Simulation summary

At the r²SCAN, from the optical spectrum level, tetragonal Ta3Se [#129] shows a plasma frequency of the Drude term of 3.98 eV.
According to r²SCAN, from the optical spectrum, In8Se [I4/mmm] has a plasma frequency of the Drude term of 5.85 eV.
According to r²SCAN, from the optical spectrum, orthorhombic Hf3InN [#63] has a plasma frequency of the Drude term of 3.81 eV.
According to r²SCAN, from the optical spectrum, T1-Mo5Si3 has a plasma frequency of the Drude term of 3.42 eV.
According to r²SCAN, from the optical spectrum, orthorhombic Cs2CuCrS4 [#70] has a plasma frequency of the Drude term of 0.91 eV.
At the r²SCAN, from the optical spectrum level, monoclinic Th5Rh2 [#15] shows a plasma frequency of the Drude term of 2.74 eV.
At the r²SCAN, from the optical spectrum level, monoclinic Sr2Zn3Ge [#8] (wavelength: 1000, thickness: 10) shows a plasma frequency of the Drude term of 3.35 eV.
At the r²SCAN+rVV10, from the optical spectrum level, cubic LiLa3Se4 [#221] shows a plasma frequency of the Drude term of 4.06 eV.
According to r²SCAN+rVV10, from the optical spectrum, Heusler ScCu2In [#225] has a plasma frequency of the Drude term of 4.97 eV.
At the r²SCAN, from the optical spectrum level, orthorhombic Zr3TaN2 [#63] shows a plasma frequency of the Drude term of 4.15 eV.
At the r²SCAN, from the optical spectrum level, tetragonal Fe4Zn5 [#139] shows a plasma frequency of the Drude term of 6.53 eV.
According to r²SCAN, from the optical spectrum, hexagonal TmTa2B6 [#191] has a plasma frequency of the Drude term of 6.41 eV.
At the r²SCAN, from the optical spectrum level, Zr5S7 [P-1] shows a plasma frequency of the Drude term of 2.54 eV.
At the r²SCAN, from the optical spectrum level, MgCu4Sn-type NdMgNi4 shows a plasma frequency of the Drude term of 3.34 eV.
At the r²SCAN, from the optical spectrum level, cubic DySb [#225] shows a plasma frequency of the Drude term of 2.35 eV.
According to r²SCAN+rVV10, from the optical spectrum, orthorhombic Sc3Ni4Si4 [#71] has a plasma frequency of the Drude term of 2.82 eV.